Computed values

DD-PBE0 run on interstitial H in amorphous Ga-Sn-Zn oxide (Ga:Sn:Zn = 1:2:4) (remark: a learned potential made the glass; leaves out levels buried in the valence band) finished: inter-site standard deviation of the occupied Kohn-Sham eigenvalue of H, charge -1 = 0.34 eV